DFT results

r2SCAN+rVV10 predicts that LaZnSb2 in P4/nmm has a ΔEf of -0.77 eV/atom.